monoclinic Ge3Se4(110) surface (No. 12), 10.7 Å film | LDA (remark: doubtful: it includes the strain energy of another functional's geometry) | surface energy per unit area 0.4 J m⁻²
orthorhombic ordered BaSe0.8Te0.2(100) surface (No. 71), 7.0 Å film | r2SCAN+D3(BJ)-ATM | ionization potential (IP) 3.7 eV
monoclinic YLa2Mg (No. 12) | HSE06 | N(E) within ~0.4 eV of EF 1.018 states/eV per atom
Hf2ZrO (C2) | MACE-MPA-0 (machine-learned potential) | aggregate shear-wave velocity VS 2.485 km/s | θD from elastic constants 319.2 K
SrAu5Zn (I-4m2), (100) surface, 7.1 Å film | r2SCAN-L (remark: doubtful) | N(E) within ~0.2 eV of EF 0.245 states/eV per atom
VCrIrSi (F-43m) | r2SCAN | formation enthalpy -0.5 eV per atom
hexagonal ZrHfCTe (No. 186), neutral Te vacancy, 32-atom cell | HSE06 | N(E) within ~0.4 eV of EF 0.258 states/eV per atom
TaPd2 (Immm), Pb substituting for Ta, 1 in 9 | r2SCAN | unit-cell edge length a 2.974 Å | unit cell dimension b 3.756 Å | c 8.491 Å | average distance from the dopant site to its 12 nearest neighbors 2.868 Å | volume change per atom 1.771 %
ScRu2P2 (I4/mmm), neutral Sc vacancy, 25-atom cell, from the pure elements | PBEsol | formation enthalpy 3.3 eV
tetragonal RhLaAsF(101) surface (No. 129), 10.9 Å film | r2SCAN | surface energy per unit area 1.0 J m⁻²
rhombohedral Ca4Se3(10-11) surface (No. 166), 7.1 Å film | PBEsol | calculated energy gap 0.0 eV
tetragonal Ga4Pt4Ca3 (No. 121), neutral Ca vacancy (site 2 of 2), 33-atom cell, from the pure elements | PBEsol | formation enthalpy 2.5 eV
SrNiAl2 (Cmcm) | HSE06 | N(E) within ~0.4 eV of EF 0.384 states/eV per atom
monoclinic GaInS2Se(010) surface (No. 8), 3.8 Å film | TM | ionization potential (IP) 6.1 eV
orthorhombic AuPt3(110) surface (No. 47), 9.1 Å film | SevenNet-0 (machine-learned potential) | surface energy per unit area 1.3 J m⁻²
Ta2S, V substituting for Ta (13-fold site) in a sheet, 25% V | LDA (remark: doubtful) | vacuum work function 4.5 eV